r²SCAN+rVV10 gives the band of the C-C stretch of CH3 bonded to C (mixed with the symmetric N-C stretch of CH2 bonded to C and N; rock of CH3 bonded to C; the higher in wavenumber of 2 such; 5 modes per cell) at the reacting site after the step O-H* + Hf(NEt2)4 → O-Hf(NEt2)3* + HNEt2 on α-cristobalite SiO2(101) with 4.9 single silanols per nm² (1.6 nm² cell) (remark: the product may have lower forms) a mean length of the bonds involved in the stretch of 1.524 Å, a Cartesian IFC between the bonded atoms in the bond direction of 17.9 eV/Å² and an assigned motion's contribution to the vibrational band of 44 %. rev-vdW-DF2 gives the band of the free N-H stretch of weakly hydrogen-bonded NH2 bonded to Si (one mode per cell) at the reacting site before the step N-HfCl2(NH2)* + NH3 → N-HfCl(NH2)2* + HCl (earlier: HfCl4 binds at N-H and loses Cl as HCl, then NH3 replaces the grafted group's Cl with NH2, releasing HCl) on β-Si3N4(0001) surface terminated with 6.0 NH2 and 6.0 NH per nm² (1.5 nm² cell) a mean length of the bonds involved in the stretch of 1.022 Å. DFT-PBEsol predicts that the band of the antisymmetric Mo-N stretch of N bonded to two C and two Mo (mixed with the skeletal bend at N bonded to two C and two Mo; one mode per cell) at the reacting site before the step NMe2* → NMe* + CH3* (earlier: NMe2 is adsorbed alone) on bare molybdenum (110) substrate (1.1 nm² cell) has a mean length of the bonds involved in the stretch of 2.185 Å. r²SCAN+rVV10 gives the band of the symmetric Cu-Cl stretch of Cl bonded to two Cu (one mode per cell) at the reacting site after the step MoO2Cl2 → MoO2Cl* + Cl* on bare copper (110) substrate (1.1 nm² cell) (remark: the product may have lower forms) a mean length of the bonds involved in the stretch of 2.237 Å and a Cartesian IFC between the bonded atoms in the bond direction of 5.2 eV/Å². DFT-PBEsol predicts that the band of the Mo-O stretch of O bonded to Mo (one mode per cell) at the reacting site before the step O-MoF5* + H2O → O-MoF4(OH)* + HF (earlier: MoF6 binds at O-H and loses F as HF) on hydroxylated (-111)-oriented monoclinic HfO2 surface with 2.3 × 10¹⁴ terminal and 2.3 × 10¹⁴ bridging OH per cm² (1.3 nm² cell) (remark: other bonds also changed, which the equation doesn't show) has a mean length of the bonds involved in the stretch of 1.669 Å. r²SCAN+rVV10 gives the band of the Hf-N stretch of N bonded to two C and Hf (mixed with the symmetric Hf-C stretch of CH bonded to two C and Hf; the lower in wavenumber of 2 such; one mode per cell) at the reacting site after the step HfCp(NMe2)3 → Hf(C5H5)(NMe2)2* + NMe2* on bare Si(100), with buckled dimers (p(2×2)) (1.2 nm² cell) (remark: the product may have lower forms) a mean length of the bonds involved in the stretch of 2.020 Å, a Cartesian IFC between the bonded atoms in the bond direction of 17.5 eV/Å² and an assigned motion's contribution to the vibrational band of 34 %. rev-vdW-DF2 predicts that the band of the Ga-O stretch of OH bonded to Ga (the lower in wavenumber of 2 such; one mode per cell) at the reacting site before the step O-H* + TiCl4 → O-TiCl3* + HCl on amorphous InGaZnO4 surface with 6.9 OH groups per nm² (1.2 nm² cell) (remark: one small patch, and a learned potential made the glass) has a mean length of the bonds involved in the stretch of 1.840 Å. rev-vdW-DF2 gives the band of the antisymmetric C-H stretch of CH3 bonded to three Ru (2 modes per cell) at the reacting site after the step SiMe3* → SiMe2* + Me* (earlier: SiMe3(NMe2) dissociates at its bond to NMe2) on bare ruthenium (0001) substrate (1.0 nm² cell) (remark: the product may have lower forms) a mean length of the bonds involved in the stretch of 1.124 Å. DFT-PBEsol predicts that the band of the symmetric Ir-O stretch of O bonded to three Ir (one mode per cell) at the reacting site after the step OH* → O* + H* (earlier: OH is adsorbed alone) on bare iridium (111) substrate (1.0 nm² cell) (remark: the product may have lower forms) has a mean length of the bonds involved in the stretch of 2.041 Å. DFT-PBEsol predicts that the band of the Mo-O stretch of O bonded to Mo (the lower in wavenumber of 2 such; one mode per cell) at the reacting site after the step S-H* + MoO2Cl2 → S-MoO2Cl* + HCl on Ge(100)-(2×1), with one SH and one H on each dimer, and every SH on the same side of the row (1.3 nm² cell) (remark: the product may have lower forms) has a mean length of the bonds involved in the stretch of 1.715 Å. rev-vdW-DF2 gives the band of the antisymmetric Zn-O stretch of O bonded to four Zn (8 modes per cell) on fluorinated wurtzite ZnO(10-10), with 11.9 F per nm² (1.3 nm² cell) a mean length of the bonds involved in the stretch of 1.978 Å. r²SCAN+rVV10 predicts that the band of the Si-O stretch of OH bonded to Si (mixed with the motion of the slab's own bonds; bend of OH bonded to Si; 2 modes per cell) at the reacting site after the step O-H* + HfCl4 → O-HfCl3* + HCl on Si0.5Ge0.5(100) bearing OH at the Si end and H at the Ge end of each dimer, zigzagging along the dimer row (1.2 nm² cell) (remark: one random arrangement of the alloy; the product may have lower forms) has a mean length of the bonds involved in the stretch of 1.652 Å, a Cartesian IFC between the bonded atoms in the bond direction of 25.0 eV/Å² and an assigned motion's contribution to the vibrational band of 58 %. r²SCAN+rVV10 predicts that the band of the C-O stretch of CO bonded to Al (mixed with the C-O stretch of CO bonded to Ru; one mode per cell) at the reacting site after the step Ru(dmbd)(CO)3 → Ru(dmbd)(CO)2* + CO* (dmbd = 2,3-dimethylbutadiene) on bare aluminum (111) substrate (1.1 nm² cell) (remark: the product may have lower forms) has a mean length of the bonds involved in the stretch of 1.149 Å, a Cartesian IFC between the bonded atoms in the bond direction of 98.2 eV/Å² and an assigned motion's contribution to the vibrational band of 52 %. DFT-PBEsol gives the band of the C-H stretch of CH bonded to two C and Ru (the higher in wavenumber of 2 such; one mode per cell) at the reacting site after the step Ru(chd)(CO)3 → Ru(chd)(CO)2* + CO (chd = 1,3-cyclohexadiene) on OH-terminated α-Al2O3(0001) with 15.3 bridging OH nm⁻² (1.4 nm² cell) (remark: the product may have lower forms) a mean length of the bonds involved in the stretch of 1.095 Å.